Formula & Space group & Method & Remark & Result \\
\hline
In$_{0.1875}$Al$_{0.6875}$Ga$_{0.125}$As/GaAs$_{1-x}$Sb$_x$ (x = 0.1875) heterostructure, pseudomorphic on GaAs(001) & - & HSE06 + SOC & - & E$_c$(second layer) - E$_c$(first layer) -0.217 eV; E$_v$(first layer) - E$_v$(second layer) -0.637 eV; theoretical band gap E$_g$ of the first layer 1.84 eV; theoretical band gap E$_g$ of the second layer 0.989 eV \\
tetragonal WSi$_2$(001) on a cubic SrO(100) substrate & - & r2SCAN+rVV10 with HSE06 band edges & this method failed a lab check: a barrier's change between two metals on one substrate & Φ$_{Bn}$ 1.68 eV; Φ$_{Bp}$ 3.10 eV \\
GaTi$_3$N$_2$ & P6$_3$/mmc, hexagonal & r2SCAN & - & total magnetic moment per atom 0.0 μB/atom \\
Fd-3m Si(110) on F-43m AlSb(110) & - & r2SCAN+rVV10 with HSE06 band edges & - & E$_v$(film) - E$_v$(substrate) 0.228 eV; E$_c$(film) - E$_c$(substrate) -0.211 eV \\
α-Ta(110)/C-type Dy$_2$O$_3$(110) interface & - & r2SCAN+rVV10 & this method failed a lab check: work of separation & separation work 1.79 J/m^2 \\
cubic Laves phase ScNi$_2$(100) on a hexagonal InGaO$_3$(10$\bar{1}$2) substrate & - & r2SCAN+rVV10 with HSE06 band edges & this method failed a lab check: a barrier's change between two metals on one substrate & Φ$_{Bn}$ -0.511 eV; Φ$_{Bp}$ 3.81 eV \\
P63/m PrBr3(10-11) on Pm-3m BaSnO3(100) & - & r2SCAN+rVV10 with HSE06 band edges & 4f levels left out & E$_v$(film) - E$_v$(substrate) 0.389 eV; E$_c$(film) - E$_c$(substrate) 2.11 eV \\
monoclinic Al$_2$O$_3$(100)/orthorhombic Bi$_2$TeO$_6$(110) interface & - & r2SCAN+rVV10 & - & separation work 1.00 J/m^2; shortest distance across the interface 1.87 Å; interface dipole 0.347 eV \\
cubic PbSe(100)/tetragonal SrTiN$_2$(001) interface & - & r2SCAN+rVV10 & - & separation work 0.611 J/m^2; shortest distance across the interface 2.40 Å; interface dipole 1.31 eV \\
rhombohedral InSe(0001)/cubic Si(111) interface, coincidence cell 2 & - & r2SCAN+rVV10 & - & shortest distance across the interface 2.28 Å \\
rhombohedral Sb$_2$Te$_2$Se(0001)/cubic GaAs(111)A, coincidence cell 2 & - & r2SCAN+rVV10 with HSE06 band edges & - & E$_v$(film) - E$_v$(substrate) -0.361 eV \\
monolayer MoTe$_2$ stacked on monolayer ZrS$_2$ & - & HSE06 with r2SCAN's spin-orbit shift & unreliable, as it has next to no gap & theoretical band gap E$_g$ of the bottom layer 1.98 eV; theoretical band gap E$_g$ of the top layer 1.37 eV \\